{"formula": "Si3C2Ge (100)", "sg": "No. 119", "case": "4.9 Å thick film", "xc": "revPBE+D3(BJ)", "N(E) within ~0.2 eV of E_F [states/eV per atom]": 0.305}